DFT results

Crystal	System	Functional	Result
wurtzite AlN with Be on 4.17% of the cation sites and Zr on 4.17% of the cation sites	stress-free, one quasi-random Al44Be2Zr2N48 cell	r2SCAN+rVV10	mean Born effective charge of N, ⊥ c -2.57 e; average cc component of the Born effective charge tensor of N -2.74 e
(Li, Si)-codoped w-GaN with Li on 4.17% and Si on 8.33% of cation sites	fully relaxed Ga42Si4Li2N48 supercell, one special quasi-random structure	r2SCAN+rVV10	mean Born effective charge of N, ⊥ c -2.61 e; average cc component of the Born effective charge tensor of N -2.73 e
(Mg, Ta)-codoped w-GaN with Mg on 33.3% and Ta on 16.7% of cation sites	fully relaxed Ga24Mg16Ta8N48 supercell, one special quasi-random structure	r2SCAN+rVV10	mean Born effective charge of N, ⊥ c -2.63 e; average cc component of the Born effective charge tensor of N -2.81 e
(Mg, Hf)-codoped w-AlN with Mg on 8.33% and Hf on 8.33% of cation sites	(0001) film, +2% biaxial strain, one Al40Mg4Hf4N48 SQS	r2SCAN+rVV10	mean Born effective charge of N, ⊥ c -2.59 e; average cc component of the Born effective charge tensor of N -2.82 e
(Zn, Ge)-codoped w-AlN with Zn on 16.7% and Ge on 16.7% of cation sites	fully relaxed Al32Zn8Ge8N48 supercell, one special quasi-random structure	r2SCAN+rVV10	mean Born effective charge of N, ⊥ c -2.54 e; average cc component of the Born effective charge tensor of N -2.67 e
Ga0.75Sc0.25N (wurtzite), La content 16.7% of cation sites	fully relaxed Ga28Sc12La8N48 supercell, one special quasi-random structure	r2SCAN+rVV10	mean Born effective charge of N, ⊥ c -3.03 e; average cc component of the Born effective charge tensor of N -3.15 e
(Zn, Ti)-codoped w-AlN with Zn on 8.33% and Ti on 8.33% of cation sites	(0001) film, 0% biaxial strain, one Al40Zn4Ti4N48 SQS	r2SCAN+rVV10	mean Born effective charge of N, ⊥ c -2.59 e; average cc component of the Born effective charge tensor of N -2.80 e
Al0.75Sc0.25N (wurtzite), La content 16.7% of cation sites	(0001) film, +2% biaxial strain, one Al28Sc12La8N48 SQS	r2SCAN+rVV10	mean Born effective charge of N, ⊥ c -2.97 e; average cc component of the Born effective charge tensor of N -3.10 e
Al0.83Sc0.17N (wurtzite), La content 8.33% of cation sites	fully relaxed Al36Sc8La4N48 supercell, one special quasi-random structure	r2SCAN+rVV10	mean Born effective charge of N, ⊥ c -2.79 e; average cc component of the Born effective charge tensor of N -2.93 e
wurtzite Al0.75Sc0.25N in which Be replaces 4.17% of the cations and O replaces 4.17% of the anions	fully relaxed Al34Sc12Be2N46O2 supercell, one special quasi-random structure	r2SCAN+rVV10	mean Born effective charge of N, ⊥ c -2.68 e; average cc component of the Born effective charge tensor of N -2.85 e; mean Born effective charge of O, ⊥ c -2.23 e; average cc component of the Born effective charge tensor of O -2.48 e
wurtzite AlN with Ca on 16.7% of the cation sites and Ge on 16.7% of the cation sites	stress-free, one quasi-random Al32Ca8Ge8N48 cell	r2SCAN+rVV10	mean Born effective charge of N, ⊥ c -2.60 e; average cc component of the Born effective charge tensor of N -2.69 e
(Ca, Hf)-codoped w-AlN with Ca on 4.17% and Hf on 4.17% of cation sites	fully relaxed Al44Ca2Hf2N48 supercell, one special quasi-random structure	r2SCAN+rVV10	mean Born effective charge of N, ⊥ c -2.57 e; average cc component of the Born effective charge tensor of N -2.74 e